According to r²SCAN, La2Pd2SnAs (P-6m2) has a density of states within about 0.2 eV of the Fermi level of 0.469 states/eV per atom, a Drude plasma energy (mean over directions) of 2.989 eV, a Drude plasma energy (in the basal plane) of 3.490 eV, a Drude plasma energy (along c) of 1.563 eV, a resistivity times mean free path, ρλ (mean over directions) of 26.78 10⁻¹⁶ Ω m² and a resistivity times mean free path, ρλ (in the basal plane) of 23.63 10⁻¹⁶ Ω m².
According to HSE, PdRh2Ga3 (P4/mmm) has a density of states within about 0.2 eV of the Fermi level of 0.237 states/eV per atom.
According to revTPSS, Mo2Ag2Cu (I4mm) (uniaxially strained by +1.6% along [001]) has a density of states within about 0.2 eV of the Fermi level of 0.708 states/eV per atom.
At the r²SCAN level, MgAu2Sn (Fm-3m) shows a density of states within about 0.2 eV of the Fermi level of 0.261 states/eV per atom, a mean Fermi velocity of 11.79 10⁵ m/s, a Drude plasma energy (mean over directions) of 6.833 eV and a resistivity times mean free path, ρλ (mean over directions) of 12.15 10⁻¹⁶ Ω m².
At the HSE level, WP2 (C2/m) (uniaxially strained by -3% along [100]) shows a density of states within about 0.2 eV of the Fermi level of 0.158 states/eV per atom, an energy relative to the unstrained cell of 18.54 meV/atom and a uniaxial stress, positive in tension of -13.95 GPa.
According to DFT-LDA, MgTi2Pd3 (P4/mmm) (on the lattice of MgSc2Pd3) has a density of states within about 0.2 eV of the Fermi level of 1.290 states/eV per atom and a largest spin moment on one atom of 0.000 μB.
According to SG4, In2Pb (C2/m) has a density of states within about 0.2 eV of the Fermi level of 0.442 states/eV per atom.
At the GGA-PBEsol level, CoPt2Al4 (R-3m) (biaxially strained by -1.2% in the (0001) plane) shows a density of states within about 0.2 eV of the Fermi level of 0.180 states/eV per atom, an energy relative to the unstrained cell of 4.298 meV/atom and a mean in-plane stress, positive in tension of -3.972 GPa.
At the r2SCAN-L level, Cs2NbF4 (I4/mmm) shows a density of states within about 0.2 eV of the Fermi level of 0.875 states/eV per atom.
According to SG4, Cr3Ge (Pm-3n) has a density of states within about 0.2 eV of the Fermi level of 0.761 states/eV per atom.
According to vdW-DF2, YPdP (P63/mmc) has a density of states within about 0.2 eV of the Fermi level of 0.373 states/eV per atom.
According to DFT-LDA, TaNiP (P-6m2) has a density of states within about 0.2 eV of the Fermi level of 0.161 states/eV per atom and a mean Fermi velocity of 3.563 10⁵ m/s.
At the MS-PBEl level, Sc3Se2S2 (C2/m) (biaxially strained by +2% in the (001) plane) shows a density of states within about 0.2 eV of the Fermi level of 0.302 states/eV per atom.
At the GGA-PBEsol level, Hf2SiN (P6_3/mmc) shows a density of states within about 0.2 eV of the Fermi level of 0.333 states/eV per atom.
At the HSE level, RhPdCuAl (F-43m) shows a density of states within about 0.2 eV of the Fermi level of 0.163 states/eV per atom, a mean Fermi velocity of 10.05 10⁵ m/s, a shear modulus (Hill average) of 83.47 GPa, a Young's modulus (Hill average) of 218.2 GPa, an elastic constant C11 of 270.0 GPa and an elastic constant C12 of 147.3 GPa.
According to r2SCAN+SOC, V5Cu (Cmmm) has a density of states within about 0.2 eV of the Fermi level of 1.116 states/eV per atom.